{"formula": "ScAl3N4", "sg": "P-43m", "xc": "HSE06+BSE", "electron–hole binding energy of the lowest direct excitonic state [eV]": 0.515, "BSE refractive index at 589 nm": 2.363}
{"formula": "thortveitite (Sc2Si2O7)", "case": "Zn_Si, 1-in-8 replacement", "xc": "DFT (LDA)", "calculated largest energy gap near the Fermi level [eV]": 4.049, "calculated energy gap between occupied and unoccupied states [eV]": 0.030}
{"formula": "Ag5Al7", "sg": "Cmmm", "xc": "DFT (PBEsol)", "near-Fermi-level density of states (DOS, window half-width ≈ 0.4 eV) [states/eV per atom]": 0.314, "G_Hill [GPa]": 24.17, "VRH Young's modulus [GPa]": 67.14, "Poisson's ratio from the Hill-averaged bulk and shear moduli": 0.389}
{"formula": "BiSbAsP", "sg": "P1", "xc": "MACE-MPA-0 (machine-learned potential)", "average volume per atom [A^3/atom]": 27.1}